Calculated properties

At the HISS level, a vacancy on the C site near the SiO₂-on-4H-SiC(11̄00) interface (depth 0.2 Å on the 4H-SiC side of interface 2, 1O+3Si coordination) (remark: one site in one model; shallow levels aren't counted; the defect moves or rebonds away from this site; includes a wider rearrangement of the stack) shows an equilibrium defect charge at EF − EV = 0, referenced to the 4H-SiC valence band of 2 e and a thermodynamically stable charge state with the Fermi level at the 4H-SiC CBM of 0.00 e.

According to HSE06, an O vacancy with added H near the interface of Al2O3 on 4H-SiC(0001) (0.8 Å into the amorphous Al2O3 from interface 1, the Si face, (0001), of 4H-SiC against Al2O3) (remark: one site in one model; shallow levels aren't counted; the passivant doesn't stay bonded at the defect; includes a wider rearrangement of the stack) has an equilibrium defect charge at EF − EV = 0, referenced to the 4H-SiC valence band of 3 e and a thermodynamically stable charge state with the Fermi level at the 4H-SiC CBM of -1 e.